Simulation summary

IrZn₆Zr₂ (P3̄m1, #164) by DFT (r2SCAN) → real permittivity ε′ at 633 nm -0.24, imaginary part of the dielectric function at 633 nm 19
BaNiO₆SrW (F4̄3m, #216) by r2SCAN+U → electric field gradient V_zz at Ba 0.00 ×10²¹ V/m², electric field gradient V_zz at Sr 0.00 ×10²¹ V/m², electric field gradient V_zz at Ni 0.006 ×10²¹ V/m², asymmetry parameter of the electric field gradient at Ni 0.00, absolute value of eQV_zz/h at the nickel nucleus 0.024 MHz, highest Ni NQR frequency 0.012 MHz
GePtS (Pca2₁, #29) by DFT (r2SCAN) → energy offset between the first and second valence bands 0.00 eV
CoHf₂Pt (Cmcm, #63) by DFT (r2SCAN) → net spin moment 0.00 Bohr magnetons per atom
NiO₆RuY₂ (P2₁/c, #14) by r2SCAN+U → modulus of rigidity (G) 72.4 GPa, E 193 GPa, Poisson ratio (ν) 0.33, volumetric mass density 6.37 g cm⁻³, bulk modulus (K) 187 GPa, universal anisotropy index (5G_V/G_R + K_V/K_R − 6) 0.28
GaPd₂Tb (Pnma, #62) by DFT (r2SCAN) → formation energy from the elements -0.94 eV/atom
TlTbS2 (R-3m) by r2SCAN+rVV10 → effective hole mass parallel to the ab plane 0.58 m₀, hole effective mass along the c axis 0.20 m₀
B₂CRh₂Sm (I4/mmm, #139) by DFT (r2SCAN) → resistivity × MFP, worst axis 15.7 ×10⁻¹⁶ Ω m²